First-principles data

At the DFT-HSE06 level, Na on Zn's site next to S on O's site in wurtzite ZnO in P63mc (charge 0, spin 1/2, about C3v symmetry, nucleus: Zn with 3 O at 1.93 to 1.96 Å and 1 S at 2.28 Å, 2.28 Å from the atom with the most spin, mean of 3 alike) (remark: this charge is never the stable one) shows a quadrupole coupling eQVzz/h of ⁶⁷Zn of 20.5 MHz, a field-gradient asymmetry η of 0.59, a net spin on the atom (in its Voronoi cell) of 0.009 electrons, a net s spin on the atom (in its PAW sphere) of -0.003 electrons, a net p spin on the atom (in its PAW sphere) of -0.002 electrons and a net d spin on the atom (in its PAW sphere) of 0.011 electrons.